formula & case & method & remark & result \\
\hline
Ga vacancy near the interface of Si3N4 on the polar faces of Al0.25Ga0.75N & 5.8 Å from interface 1 toward the Al0.25Ga0.75N bulk, metal-polar (0001) Al0.25Ga0.75N/Si3N4 boundary, bonds to 4 N & TASK & one site in one model; a metastable level in HSE06; the defect moves or rebonds away from this site; a broken-symmetry spin state; the same calculation in HSE06 missed its lab check & +2/+1 CTL relative to the Al0.25Ga0.75N VBM 0.27 eV \\
Ga vacancy near the interface of SiO2 on the polar faces of Al0.25Ga0.75N & 3.2 Å from interface 1 toward the Al0.25Ga0.75N bulk, metal-polar (0001) Al0.25Ga0.75N/SiO2 boundary, bonds to 4 N & TASK & one site in one model; the same calculation in HSE06 missed its lab check & 0/-1 CTL relative to the Al0.25Ga0.75N VBM 1.02 eV; -1/-2 CTL relative to the Al0.25Ga0.75N VBM 1.58 eV \\